According to PBEsol, rhombohedral BiSnSbSe₄ (R3m) (uniaxial ε_[0001] = +2%, ε_⊥ = 0) has an electronic density of states near the Fermi level (within about 0.2 eV) of 0.322 states/eV per atom, an E_strain of 1.953 meV atom⁻¹ and a uniaxial stress σ (positive in tension) of 1.173 GPa.
According to EAM (force field), B2 AgMg (Pm3̄m) (uniaxial ε_[110] = +3%, ε_⊥ = 0) has a lowest optical-branch frequency at the BZ center (negative for an imaginary mode) of 207.9 1/cm.
According to LDA, Fe2AuGa (Fm-3m) has a magnetization M of 1.09 μ_B/atom.
At the PBE0@PBE level, rhombohedral Al₂Se₃ (R3) ((0001) plane strained biaxially by +2.25%, remaining dimensions unchanged) shows a calculated minimum direct energy gap of 2.531 eV. Experimentally, unstrained Al2Se3 (defect wurtzite, P63mc) has a band gap of 3.1 eV (300 K).
At the PBE level, orthorhombic AlGa₃Sb₄ (Amm2) (uniaxial strain ∥ [010]: -1%) shows a calculated band gap of 0.00 eV.
At the PET-OMAD-S (machine-learned potential) level, tetragonal Mg₄SrSi₃ (P4/mmm) shows a G_Hill of 38.51 GPa, an isotropic Young's modulus in the Voigt–Reuss–Hill (VRH) scheme of 92.81 GPa, a second-order elastic constant C11 of 104.4 GPa, a second-order elastic constant C12 of 18.90 GPa, a second-order elastic constant C13 of 30.37 GPa and a second-order elastic constant C33 of 104.2 GPa.
According to PBEsol, an isolated sheet of Ni₂CdCl₆ has an IP of 6.58 eV.
According to GFN1-xTB (tight binding), Si3Ge8C (Pm) has a Debye temperature from elastic wave velocities of 327.4 K.
At the PBE+U level, Cs2SnCoO3 (Pnma) shows a magnetization M of 0.43 μ_B/atom.
At the PBE level, SrTi2ZrO6 (P4/mmm) (at 4 GPa) (remark: doubtful) shows a magnetization M of 0.02 μ_B/atom.
At the r2SCAN+D3(BJ) level, rhombohedral HgPbS₂ (R3m) (1.5 GPa) shows an a-axis lattice constant of 3.932 Å, a unit-cell parameter c of 20.53 Å, a ρ of 8.556 g/cm^3, a mean nearest-neighbour distance of 2.790 Å, a shortest S–neighbor distance in the first coordination shell of 2.722 Å and a distance from S to its farthest first-shell neighbor of 2.943 Å.
According to RPBE, YScSi2O7 (C2) (+1.6% biaxial strain in the (100) plane) (remark: doubtful) has a directionally averaged hole effective mass (harmonic mean) of 3.325 m0.
At the PBEsol level, monoclinic CdSnGe₂Sb₄ (Cm) shows an electronic density of states near the Fermi level (within about 0.2 eV) of 0.402 states/eV per atom.
At the PBEsol level, tetragonal PtPd₄Fe₅ (P4/mmm) shows an electronic density of states near the Fermi level (within about 0.2 eV) of 0.637 states/eV per atom, an electron spin polarization in an energy window around E_F of -52.71 % and a maximum local spin moment of 2.939 μ_B.
According to r2SCAN, orthorhombic NiIrGeSi (Pmc2₁) (uniaxial strain ∥ [001]: +3.6%) has a distance from Ge to its farthest first-shell neighbor of 2.783 Å and an average transverse strain of -1.465 %.
According to MACE-MPA-0 (machine-learned potential), tetragonal TaScO₄ (I4₁/a) has an average volume per atom of 11.2 Å³/atom.
At the PBEsol level, cubic PtCs₂H₆ (Fm3̄m) shows a lowest optical-branch frequency at the BZ center (negative for an imaginary mode) of 57.97 1/cm, an average ε_∞ of 2.864, a zero-frequency electronic refractive index (directional average) of 1.692 and a linear birefringence (e-ray index minus o-ray index) of 0.000.
At the LDA level, trigonal Ti₂ZrN₃ (P3̄m1) shows an electronic density of states near the Fermi level (within about 0.2 eV) of 0.345 states/eV per atom.
At the MACE-MPA-0 (machine-learned potential) level, tetragonal Ti₂CaEuO₆ (P4/mmm) (remark: without LO-TO splitting) shows an ω_max(Γ) of 702 1/cm.
At the MACE-MPA-0 (machine-learned potential) level, orthorhombic Mn₃W₃B₄ (Amm2) shows a K_0 of 274 GPa.
At the MACE-MPA-0 (machine-learned potential) level, hexagonal Pt₄MgLi (P6̄) (under biaxial strain of +3.6% in the (0001) plane) shows an average volume per atom of 15.8 Å³/atom.
According to PBE+U, Al₂CoO₄ spinel has a formation energy from the elements of -2.87 eV atom⁻¹. When Al2CoO4 (Fd-3m) is measured, the formation enthalpy is -1948.9 kJ/mol, or -2.8856 eV/atom (298 K).
At the mBJ+SOC level, double perovskite Pb₂MgTeO₆ (Fm3̄m) (under biaxial strain of +1.5% in the (001) plane) shows a directionally averaged hole effective mass (harmonic mean) of 0.754 m0.
According to PET-MAD-S 1.6 (machine-learned potential), monoclinic GaAl₂In₃Sb₃As₃ (Cm) has a formation energy from the elements of -0.27 eV atom⁻¹.
According to PBEsol, monoclinic V₂GeSi₃ (C2) has a lowest optical-branch frequency at the BZ center (negative for an imaginary mode) of 161.4 1/cm.
At the LDA level, orthorhombic SiPBr (Ima2) shows an electron effective mass of 0.47 m0.
At the r2SCAN level, In5GaN5Sb (P3m1) shows a lowest optical-branch frequency at the BZ center (negative for an imaginary mode) of 16.65 1/cm.
At the r2SCAN+rVV10 level, orthorhombic HfSc₂SrO₆ (Imm2) shows an average volume per atom of 12.6 Å³/atom.
At the PBE level, NbOsO4 (Cmmm) shows a K_0 of 250 GPa.
At the r2SCAN level, half-Heusler PtTiGe (F4̄3m) (remark: without LO-TO splitting) shows an ω_max(Γ) of 251 1/cm.
At the PBE level, an isolated sheet of C (under an in-plane biaxial strain of +1.2%) (remark: without LO-TO splitting) shows an ω_max(Γ) of 1494 1/cm.
According to MACE-MPA-0 (machine-learned potential), Ba3HfZrO7 (I4mm) has an average volume per atom of 16.5 Å³/atom.